Simulation summary

- K2CaSn2S4 (C2/m), (100) surface plane, 19.5 Å thick film: LDA ionization energy 4.33 eV